Formula, Space group, Theory, Remark, HfZr₂Ru₃–HfZr₂Ni₃ mixing energy (P4/mmm endmembers as reference) [meV per atom]
HfZr₂NiRu₂, "I4mm, no. 107", SevenNet-l3i5 (machine-learned potential), doubtful: the cell and its end members may not have kept one structure, 15.54